DFT results

## orthorhombic BeMnRb2S4 [Fddd, no. 70]
r2SCAN+rVV10 results
electron DOS effective mass: 6.6 m0
effective density of states in the conduction band at room temperature: 4.3e+20 cm^-3
energy of the next same-spin conduction band above the lowest conduction band: 0.00 eV
hole effective mass m_p*: 4.5 m0
density-of-states mass m_d* for holes: 5.6 m0
hole effective density of states (Nv) at room temperature: 3.3e+20 cm^-3

## orthorhombic NbZn5Zr6 [Immm, no. 71]
DFT (r2SCAN) results
V_zz(Nb): 0.86 ×10²¹ V/m²
asymmetry parameter η of the Nb EFG tensor: 0.31
Nb NQCC (absolute value): 6.66 MHz
highest-frequency Nb NQR line: 1.10 MHz